Calculated properties

transition-state theory on optB88-vdW//r2SCAN+rVV10 predicts that the reaction Ru(CO)3(tmm·H)* + H2 → RuH(CO)3* + tmm·H2 on Si(100)-(2×1), with one H on each dimer atom, carrying the product of Si-H* + Ru(tmm)(CO)3 → Si-Ru(CO)3(tmm·H)* (1.18 nm² cell, gas at 10 Pa) (remark: not checked against measurements; the precursor's own reaction is doubtful) has a log10 of the net turnover frequency in s⁻¹ at 150 °C, neglecting competing reactions of -11.0, a log10 of the net turnover frequency in s⁻¹ at 250 °C, neglecting competing reactions of -8.2, a log10 of the net turnover frequency in s⁻¹ at 350 °C, neglecting competing reactions of -6.3 and a log10 of the net turnover frequency in s⁻¹ at 450 °C, neglecting competing reactions of -5.0.

transition-state theory on r2SCAN+rVV10 predicts that the reaction F* + Hf(OtBu)4 → OtBu* + HfF(OtBu)3 (Hf(OtBu)4 = tetrakis(tert-butoxo)hafnium) on amorphous Si3N4 functionalized with fluorine at 4.3 atoms/nm² and NH at 4.3 groups/nm² (1.16 nm² cell, gas at 10 Pa) (remark: this method missed its lab check on sticking probabilities; crowded by its periodic images; its edge-sharing tetrahedra may be unusually reactive; one patch of a glass that a learned potential made; the slab has a lower form; with estimated vibrations) has a log10 of the net turnover frequency in s⁻¹ at 150 °C, neglecting competing reactions of -5.7, a log10 of the net turnover frequency in s⁻¹ at 250 °C, neglecting competing reactions of -5.7, a log10 of the net turnover frequency in s⁻¹ at 350 °C, neglecting competing reactions of -5.6 and a log10 of the net turnover frequency in s⁻¹ at 450 °C, neglecting competing reactions of -5.6.

transition-state theory on rev-vdW-DF2//r2SCAN+rVV10 gives the reaction RuCpEt(CO)2 → Ru(C5H5)Et(CO)* + CO* (RuCpEt(CO)2 = dicarbonyl(cyclopentadienyl)(ethyl)ruthenium) at a full inhibitor layer of acetic acid (bound by AcOH → C2H3O2* + ½ H2; 5.6 per nm²) on bare TiN(100) (1.78 nm² cell, gas at 10 Pa) (remark: not checked against measurements; a product has no bond to the surface, and might desorb; an unconfirmed saddle; its electronic state is in doubt; the product can fall back, so it assumes a further step that takes 1 s; with estimated vibrations) a log10 of the net turnover frequency in s⁻¹ at 150 °C, neglecting competing reactions of -37.9, a log10 of the net turnover frequency in s⁻¹ at 250 °C, neglecting competing reactions of -33.8 and a log10 of the net turnover frequency in s⁻¹ at 350 °C, neglecting competing reactions of -31.0.

transition-state theory on rev-vdW-DF2//r2SCAN+rVV10 predicts that the reaction O-H* + Ir(acac)3 → O-Ir(acac)2* + Hacac (Ir(acac)3 = tris(acetylacetonato)iridium) at a full inhibitor layer of (dimethylamino)trimethylsilane (bound by SiMe3(NMe2) + H* → SiC3H9* + C2H7N; 2.8 per nm²), less one molecule per cell, on a-SiO2 (4.1 OH/nm²) (1.45 nm² cell, gas at 10 Pa) (remark: not checked against measurements; from a constrained structure, not a true saddle; one patch of a glass that a learned potential made; the slab has a lower form; the top may be a constrained point on the way into the layer; with estimated vibrations) has a log10 of the net turnover frequency in s⁻¹ at 150 °C, neglecting competing reactions of -17.1, a log10 of the net turnover frequency in s⁻¹ at 250 °C, neglecting competing reactions of -14.7 and a log10 of the net turnover frequency in s⁻¹ at 350 °C, neglecting competing reactions of -13.1.

transition-state theory on rev-vdW-DF2//r2SCAN+rVV10 predicts that the reaction Si-H* + HfCp(NMe2)3 → Si-NMe2* + HfH(C5H5)(NMe2)2 (HfCp(NMe2)3 = (cyclopentadienyl)tris(dimethylamido)hafnium) on hydrogen-passivated Si0.5Ge0.5(100)-(2×1) surface with a single H on every dimer atom (1.22 nm² cell, gas at 10 Pa) (remark: this method missed its lab check on sticking probabilities; one random arrangement of the alloy; with estimated vibrations) has a log10 of the net turnover frequency in s⁻¹ at 150 °C, neglecting competing reactions of -7.4, a log10 of the net turnover frequency in s⁻¹ at 250 °C, neglecting competing reactions of -6.5, a log10 of the net turnover frequency in s⁻¹ at 350 °C, neglecting competing reactions of -5.8 and a log10 of the net turnover frequency in s⁻¹ at 450 °C, neglecting competing reactions of -5.3.

transition-state theory on rev-vdW-DF2//r2SCAN+rVV10 gives the reaction Hf(NMe2)4 → C8H23HfN4* + H* (by C-H scission; Hf(NMe2)4 = tetrakis(dimethylamido)hafnium) at a full inhibitor layer of butanethiol (bound by BuSH → C4H9S* + ½ H2; 5.9 per nm²), less one molecule per cell, on bare Cu(100) (1.01 nm² cell, gas at 10 Pa) (remark: not checked against measurements; a higher saddle may lie on the way; a product has no bond to the surface, and might desorb; the reference layer relaxed to a lower form; with estimated vibrations) a log10 of the net turnover frequency in s⁻¹ at 150 °C, neglecting competing reactions of -33.7, a log10 of the net turnover frequency in s⁻¹ at 250 °C, neglecting competing reactions of -28.3 and a log10 of the net turnover frequency in s⁻¹ at 350 °C, neglecting competing reactions of -24.6.

transition-state theory on optB88-vdW//r2SCAN+rVV10 gives the reaction [C4H9S]* + HfCl4 → Cl* + [C4H9S]HfCl3 at a full inhibitor layer of butanethiol (bound by BuSH + NH2* → C4H9S* + NH3; 3.8 per nm²) on aminated (001) facet of monoclinic HfO2 with bridge sites occupied by NH2 at 3.8 groups/nm² and OH at 3.8 groups/nm² (1.06 nm² cell, gas at 10 Pa) (remark: not checked against measurements; from a constrained structure, not a true saddle; in the adsorbed product the ligand only bridges to the surface; the constraint may raise the top; the slab has a lower form; with estimated vibrations) a log10 of the net turnover frequency in s⁻¹ at 150 °C, neglecting competing reactions of -8.5, a log10 of the net turnover frequency in s⁻¹ at 250 °C, neglecting competing reactions of -7.1 and a log10 of the net turnover frequency in s⁻¹ at 350 °C, neglecting competing reactions of -6.1.

transition-state theory on rev-vdW-DF2//r2SCAN+rVV10 gives the reaction MoCl5 → MoCl4* + Cl* on bare Si-Co-Si-terminated CoSi2(111) surface (1.10 nm² cell, gas at 10 Pa) (remark: this method missed its lab check on sticking probabilities; a lower, reacted state exists; the product can fall back, so it assumes a further step that takes 1 s) a log10 of the net turnover frequency in s⁻¹ at 150 °C, neglecting competing reactions of 2.3, a log10 of the net turnover frequency in s⁻¹ at 250 °C, neglecting competing reactions of 1.9, a log10 of the net turnover frequency in s⁻¹ at 350 °C, neglecting competing reactions of 1.6 and a log10 of the net turnover frequency in s⁻¹ at 450 °C, neglecting competing reactions of 1.3.

transition-state theory on rev-vdW-DF2//r2SCAN+rVV10 gives the reaction Ru(tmm)(CO)3 → C7H5O3Ru* + H* (by C-H scission, and then H2O leaves to the gas; Ru(tmm)(CO)3 = tricarbonyl(trimethylenemethane)ruthenium) at a full inhibitor layer of butylphosphonic acid (bound by BuPO3H2 → PC4H10O3* + H*; 2.8 per nm²) on wurtzite CoO(0001) with 5.7 bridging OH per nm² (a model of native cobalt oxide) (1.40 nm² cell, gas at 10 Pa) (remark: not checked against measurements; from a constrained structure, not a true saddle; the highest top is that of the by-product's leaving; this method nearly closes the oxide's gap; with estimated vibrations) a log10 of the net turnover frequency in s⁻¹ at 150 °C, neglecting competing reactions of -29.6, a log10 of the net turnover frequency in s⁻¹ at 250 °C, neglecting competing reactions of -24.1 and a log10 of the net turnover frequency in s⁻¹ at 350 °C, neglecting competing reactions of -20.3.

transition-state theory on optB88-vdW//r2SCAN+rVV10 gives the reaction Ge-H* + B2H6 → Ge-B2H5* + H2 on Ge(100)-(2×1) with two H per dimer, one on each dimer atom (1.28 nm² cell, gas at 10 Pa) (remark: r2SCAN+rVV10 missed its lab check on sticking probabilities; a higher saddle may lie on the way; other bonds change too; the saddle may be that of another motion) a log10 of the net turnover frequency in s⁻¹ at 150 °C, neglecting competing reactions of -11.3, a log10 of the net turnover frequency in s⁻¹ at 250 °C, neglecting competing reactions of -8.8, a log10 of the net turnover frequency in s⁻¹ at 350 °C, neglecting competing reactions of -7.1 and a log10 of the net turnover frequency in s⁻¹ at 450 °C, neglecting competing reactions of -5.8.

transition-state theory on optB88-vdW//r2SCAN+rVV10 predicts that the reaction [C8H18O3P]H* + HfCl4 → [C8H18O3P]HfCl3* + HCl at a full inhibitor layer of octylphosphonic acid (bound by OctPO3H2 → PC8H18O3* + ½ H2; 5.4 per nm²) on bare W(110) (1.48 nm² cell, gas at 10 Pa) (remark: not checked against measurements; from a constrained structure, not a true saddle; the final products' energy is unknown; with estimated vibrations) has a log10 of the net turnover frequency in s⁻¹ at 150 °C, neglecting competing reactions of -48.5, a log10 of the net turnover frequency in s⁻¹ at 250 °C, neglecting competing reactions of -39.5 and a log10 of the net turnover frequency in s⁻¹ at 350 °C, neglecting competing reactions of -33.3.

transition-state theory on rev-vdW-DF2//r2SCAN+rVV10 predicts that the reaction Ru(EtCp)2 → C14H17Ru* + H* (by C-H scission; Ru(EtCp)2 = bis(ethylcyclopentadienyl)ruthenium) at a full inhibitor layer of CF3C2H4SH (bound by CF3C2H4SH → C3H4SF3* + ½ H2; 5.7 per nm²), less one molecule per cell, on Ru(0001) (clean surface) (1.57 nm² cell, gas at 10 Pa) (remark: not checked against measurements; assumes that the H is carried off; the reference layer relaxed to a lower form; with estimated vibrations) has a log10 of the net turnover frequency in s⁻¹ at 150 °C, neglecting competing reactions of -14.3, a log10 of the net turnover frequency in s⁻¹ at 250 °C, neglecting competing reactions of -11.9 and a log10 of the net turnover frequency in s⁻¹ at 350 °C, neglecting competing reactions of -10.2.

transition-state theory on r2SCAN+rVV10 gives the reaction MoO2Br* + H2 → MoHO2* + HBr on amorphous Ta2O5 with 4.7 OH/nm², functionalized by O-H* + MoO2Br2 → O-MoO2Br* + HBr (1.27 nm² cell, gas at 10 Pa) (remark: not checked against measurements; one patch of a glass that a learned potential made; the adsorbed and transition states count from slightly different forms of the surface; the precursor's own reaction is doubtful; the slab has a lower form) a log10 of the net turnover frequency in s⁻¹ at 150 °C, neglecting competing reactions of -14.7, a log10 of the net turnover frequency in s⁻¹ at 250 °C, neglecting competing reactions of -11.4, a log10 of the net turnover frequency in s⁻¹ at 350 °C, neglecting competing reactions of -9.2 and a log10 of the net turnover frequency in s⁻¹ at 450 °C, neglecting competing reactions of -7.6.

transition-state theory on rev-vdW-DF2//r2SCAN+rVV10 gives the reaction [C6H5N]H* + Ru(EtCp)2 → [C6H5N]Ru(EtCp)* + EtCpH (Ru(EtCp)2 = bis(ethylcyclopentadienyl)ruthenium) at a full inhibitor layer of aniline (bound by aniline + OH* → C6H6N* + H2O; 2.7 per nm²), less one molecule per cell, on Mo native oxide, modeled as a-MoO3 with 4.1 OH/nm² (1.46 nm² cell, gas at 10 Pa) (remark: not checked against measurements; one patch of a glass that a learned potential made; other bonds change too; with estimated vibrations) a log10 of the net turnover frequency in s⁻¹ at 150 °C, neglecting competing reactions of -18.2, a log10 of the net turnover frequency in s⁻¹ at 250 °C, neglecting competing reactions of -15.0 and a log10 of the net turnover frequency in s⁻¹ at 350 °C, neglecting competing reactions of -12.8.

transition-state theory on rev-vdW-DF2//r2SCAN+rVV10 predicts that the reaction Ru(dmpd)* + H2 → RuH* + Hdmpd on product state of O-H* + Ru(dmpd)2 → O-Ru(dmpd)* + Hdmpd on amorphous TiO2 with 4.1 OH per nm² (1.46 nm² cell, gas at 10 Pa) (remark: not checked against measurements; one patch of a glass that a learned potential made; the precursor's own reaction is doubtful; the product can fall back, so it assumes a further step that takes 1 s; with estimated vibrations) has a log10 of the net turnover frequency in s⁻¹ at 150 °C, neglecting competing reactions of -8.9, a log10 of the net turnover frequency in s⁻¹ at 250 °C, neglecting competing reactions of -9.4, a log10 of the net turnover frequency in s⁻¹ at 350 °C, neglecting competing reactions of -9.8 and a log10 of the net turnover frequency in s⁻¹ at 450 °C, neglecting competing reactions of -10.1.

transition-state theory on r2SCAN+rVV10 predicts that the reaction HfCl4 → HfCl3* + Cl* at a full inhibitor layer of (dimethylamino)trimethylsilane (bound by SiMe3(NMe2) → SiC3H9* + C2H6N*; 1.1 per nm²), less one molecule per cell, on Mo(110) + (2×1)-O(3-fold hollow) at θ = 1/2 (1.82 nm² cell, gas at 10 Pa) (remark: not checked against measurements; from a constrained structure, not a true saddle; the product can fall back, so it assumes a further step that takes 1 s; with estimated vibrations) has a log10 of the net turnover frequency in s⁻¹ at 150 °C, neglecting competing reactions of 3.4, a log10 of the net turnover frequency in s⁻¹ at 250 °C, neglecting competing reactions of 2.8 and a log10 of the net turnover frequency in s⁻¹ at 350 °C, neglecting competing reactions of 2.3.